At the DFT-r2SCAN level, Li2Cu5S5 in P63/mmc shows a ρ_calc of 4.27 g/cc, an energy above the convex hull of competing phases of 36 meV per atom, an atomization energy per atom of 3.67 eV atom⁻¹ and a Fermi-level density of states of 0.71 per eV per atom.
At the r2SCAN+rVV10 level, BNH in Cmcm shows a ρ_calc of 1.61 g/cc, an energy above the convex hull of competing phases of 97 meV per atom and an atomization energy per atom of 5.32 eV atom⁻¹.
According to optB86b-vdW, InSbS3 in P21/m has a ρ_calc of 4.26 g/cc and an energy above the convex hull of competing phases of 33 meV per atom.
According to DFT-r2SCAN, GeSi2 in R-3m has a ρ_calc of 3.41 g/cc, an energy above the convex hull of competing phases of 16 meV per atom and an atomization energy per atom of 4.39 eV atom⁻¹.